First-principles data

amorphous gallium-zinc oxide (5:1 Ga:Zn), O atom (bonded to 3 Ga; 2.67 Å from the defect) (the higher in coupling of 2 such) at an O vacancy holding two H (charge +2; as one H on metal and a hydroxyl; the missing O was bonded to 3 Ga; nearest metals Ga at 1.8 Å, Ga at 1.8 Å, Ga at 2.5 Å, Ga at 3.3 Å and Ga at 3.4 Å) by LAK on r²SCAN geometries (remark: such values missed their lab check; a learned potential made the glass) -> ¹⁷O NMR quadrupolar coupling parameter C_Q 5.29 MHz
the reaction H2O* → OH* + H* on Ir(211) precovered with 1.6 acac per nm², 1.82 nm² cell, acac: acetylacetonate by r²SCAN+rVV10//rev-vdW-DF2 (remark: the same calculation in rev-vdW-DF2 missed its lab check on clean surfaces' barriers; the layer has a lower arrangement that the search missed; counts from the reactant's rearranged layer; the top may be too high, as its layer is in a higher form than the reactant's; the search may have missed a lower arrangement of the layer; the clean surface's cell may differ in width) -> change in transition-state energy from the clean surface, with both energies relative to the gas 0.01 eV
a-InGaZnO (In:Ga:Zn = 5:1:6), O atom (bonded to 2 In, 1 Ga and 1 Zn; 3.46 Å from the defect) at an O vacancy (charge +2; the missing O was bonded to 2 In and 1 Ga; nearest metals Ga at 1.8 Å, In at 2.4 Å, In at 2.6 Å, Zn at 3.2 Å and In at 3.5 Å) by r²SCAN (remark: not checked against measurements; a learned potential made the glass; without the cell's charged background, about 0.2 eV higher per unit of positive charge; with the core hole its sign may differ) -> initial-state ΔBE(O 1s) vs. the O mean in the defect-free film 0.24 eV, initial-state O 1s core-level binding energy shift relative to the same atom in the defect-free structure 0.14 eV
Al (Fm-3m), Rh migration by the vacancy mechanism, on Al's site, paired with a vacancy of Al by RPBE on r²SCAN geometries (remark: not checked against measurements) -> migration energy for three-dimensional diffusion 1.29 eV, energy of the highest solute–vacancy exchange transition state above the lowest-energy solute–vacancy pair 1.29 eV, vacancy–solute binding energy, positive for attraction -0.03 eV
Sb on Si's site near the interface of Si4O5N2 on Si(001), 1.2 Å into the amorphous Si4O5N2 from interface 2, at a site bonded to 1 N + 3 O, Fermi level at the VBM of Si, against rhombohedral Sb and Si by HISS (remark: one site in one model; not checked against measurements) -> formation energy for a defect charge of -1 6.79 eV
bilayer of GaSe-type Ga2SSe (S-Ga-Ga-Se from the bottom) on HfS2 in AbC AccA stacking, bottom-up stacking notation, uppercase anions, strained into a commensurate 1×1 cell by optB86b-vdW (remark: not checked against measurements) -> potential step (top vacuum minus bottom vacuum) 261.9 mV, rigid-layer shear (C) mode frequency 15.1 cm⁻¹, interlayer breathing mode of rigid layers 30.5 cm⁻¹
substitutional N on an O site near the amorphous Al2O3/amorphous In3GaZn2O8 interface, at a depth of 0.1 Å in amorphous In3GaZn2O8 from interface 1, with 1 Al, 1 Ga and 1 In nearest neighbors by HSE (remark: one site in one model; its depth differs with its charge) -> total spin moment in charge state +4 1 μ_B, minimum bond length at the N atom (N–O bond), charge state +4 1.139 angstrom, atomic charge of N in the intrinsic atomic orbital basis, charge state +4 0.15 e, maximum Hirshfeld spin moment on a single atom (N), charge state +4 0.51 μ_B
Co_4 supported on α-cristobalite SiO2(101) at a surface NH2 coverage of 4.9 nm⁻², no reaction with the surface by HSE06+D3(BJ)//r²SCAN+rVV10 (remark: the same calculation in r2SCAN+rVV10 missed its lab check; may include a change of the surface itself; rests on an intact structure that is metastable against reacting with the surface; the surface is metastable, as it has a lower form; the flat form isn't level) -> energy of the heaped or upright form relative to the flat-lying form -1.13 eV
molybdenum mononitride (MoN) (#62), oxygen trapped by the nitrogen vacancy, O coordinated by 6 Mo and 3 N by r²SCAN (remark: not checked against measurements; the lowest interstitial has a host atom off its site, which may take a high barrier to reach; in the undisturbed crystal it would dissolve less, bind to vacancies much more strongly and perhaps move faster) -> binding energy Eb between the vacancy and the O interstitial (zero-point vibrations omitted, positive if binding is favourable) 4.42 eV, ZPE-corrected binding energy of interstitial oxygen to the vacancy (positive for attraction) 4.41 eV
subsurface interstitial F under the Si-terminated tetragonal WSi2(112) surface, the most weakly bound atom of an adsorbed layer of 9.7 F atoms/nm² (8 per cell), with the others left on the surface, most stable site up to 2.15 Å deep by rev-vdW-DF2 (remark: a host atom moved far off its site; metastable, as a structure with a displaced host atom lies lower) -> maximal host-lattice displacement u_max produced jointly by all F atoms in the cell 1.28 angstrom, host-lattice strain energy per cell due to all F atoms 4.21 eV
polar orthorhombic (Pca21) Hf0.5Zr0.5O2 with S on 1.56% of the anion sites, σ = 0, Hf16Zr16O63S SQS (one configuration), monodomain, direction 1 = longest axis, direction 3 = +P defined from the fluorite structure by DFT-LDA (remark: not checked against measurements) -> piezoelectric stress constant e33 -1.65 C/m², piezoelectric stress constant e31 -1.21 C/m², piezoelectric stress constant e32 -1.51 C/m², piezoelectric stress constant e15 -0.18 C/m², piezoelectric stress constant e24 0.76 C/m²
zinc-blende gallium(III) phosphide, Ta atom occupying a Ga lattice site (TaGa), net magnetization 2 μB (q = 0), 1 μB (q = -1) by HSE (remark: the spin is unsure; such barriers missed their lab check, and real ones can be far lower) -> classical e⁻ capture barrier (CCD curve crossing, q_initial = 0) 0.00 eV, Marcus barrier for conduction-band electron capture by the 0 charge state 0.00 eV